Calculated properties

We ran r2SCAN on Bi₁₅ScO₂₄ in Pm and found that its energy separation to the next conduction band at the CBM is 0.51 eV, its smallest separation ΔE_min to the next band for near-edge hole states is 0.01 eV, its m_h* along the lightest direction is 2.71 mₑ, its highest hole effective mass in any crystal direction is 4.55 mₑ, its depth of the highest opposite-spin valence state below the valence band maximum is 0.00 eV and its splitting between the top two valence bands at the VBM is 0.05 eV.